First-principles data

the surface reaction CHCCHCHCC* + O* ⟶ CCCHCHCC* + OH* on the Mo(110) slab was studied in rev-vdW-DF2 (remark: this method missed its lab check), where its activation barrier from the separately adsorbed reactants equals 1.85 eV. the surface reaction CH₃C(CH₂)CHC(CH₂)CH₂* + O* ⟶ CH₃C(CH)CHC(CH₂)CH₂* + OH* on the Ru(101̄5) slab was studied in RPBE//rev-vdW-DF2, where its activation barrier from the separately adsorbed reactants equals 2.36 eV.